Computed values

Compound	Space group	Theory	Calculated smallest direct gap [eV]
AlNO4	I-4	GW (G0W0@PBE)	9.643